DFT results

r2SCAN run on Ti-Fe-Al compound Ti₂Fe₄Al₃ (space group P3̄m1) (remark: the magnetic order is undecided) finished: net magnetic moment μ = 0.11 μB per atom
r2SCAN run on Rh₂Te₃ (rhodium telluride) (space group R3̄c) finished: net magnetic moment μ = 0.00 μB per atom
r2SCAN run on Y₃FeAl₃Si₂ (yttrium iron aluminum silicide) (space group P6̄2m) finished: net magnetic moment μ = 0.00 μB per atom
HSE06 run on Ca₆VO₈ (calcium vanadium oxide) (space group Fm3̄m) (remark: the magnetic order is undecided) finished: net magnetic moment μ = 0.00 μB per atom
r²SCANh run on CaZn₂N₂ (calcium zinc nitride) (space group P3̄m1) finished: net magnetic moment μ = 0.00 μB per atom
r2SCAN run on LiP (lithium phosphide) (space group P2₁/c) finished: net magnetic moment μ = 0.00 μB per atom
r2SCAN run on Pb₂HfZrO₆ (lead hafnium zirconium oxide) (space group R3) finished: net magnetic moment μ = 0.00 μB per atom
r²SCAN+U run on Na2NiO2 (space group Cmc21) finished: net magnetic moment μ = 0.00 μB per atom